1. β-ZrF4(100) with one added ZrF4 unit, reaction Zr* + 4 F* + 2 SiI4(g) → ZrF2I2(g) + 2 SiFI3(g) at the added Zr atom (originally bonded to 6 F), 1.54 nm² cell: ωB97M-V//r2SCAN+rVV10 (remark: r2SCAN+rVV10 missed its lab check on which materials etch) overall reaction energy per atom removed 1.61 eV
2. aqueous deprotonation with ligand loss [Co(C₂H₆O₇P₂)(H₂O)₄]⁺ → [Co(C₂H₅O₇P₂)(H₂O)₃] + H₂O + H⁺, ligand, in any protonation state: 1-hydroxyethane-1,1-diphosphonate: r2SCAN-D4/SMD//B3LYP-D4 with 12 explicit outer waters (remark: the same calculation in ωB97M-V/SMD missed its lab check; the method's mean absolute error on like measurements is 2.6 log units; a ligand is largely a radical, so the oxidation state is only formal) pKa (25 °C) 2.7
3. non-crystalline In–Ga–Zn oxide with [In]:[Ga]:[Zn] = 2:3:1, O atom (bonded to 2 In and 2 Ga; 3.11 Å from the defect) at an O vacancy (charge 0; the missing O was bonded to 2 Ga and 1 Zn; nearest metals Ga at 1.6 Å, Ga at 1.7 Å, Zn at 2.7 Å, Ga at 3.4 Å and Zn at 3.5 Å): r2SCAN meta-GGA (remark: not checked against measurements; a learned potential made the glass; with the core hole its sign may differ) initial-state contribution to the O 1s binding energy shift from the average over O atoms in the defect-free film 0.63 eV, initial-state O 1s core-level binding energy shift relative to the same atom in the defect-free structure -0.13 eV
4. bare CoSi2(111), ending in a Si-Co-Si trilayer, surface Si atom (bonded to 2 Co, and to O and Cl of the adsorbate; 0.7 Å above the adsorbate-free surface's top heavy atom) beside reacted MoOCl4 (split into Cl2MoO (on Co and Si), Cl (on Si) and Cl (on Co and Si)), coverage 0.91 per nm²: RPBE ΔSCF on r2SCAN+rVV10 geometries (remark: its lab check passed, but had no case like this; other products may be lower) E_B(Si 2p3/2) (E_F = 0, calibrated to one experimental line) 100.19 eV, XPS chemical shift of Si 2p3/2 from the substrate component 0.70 eV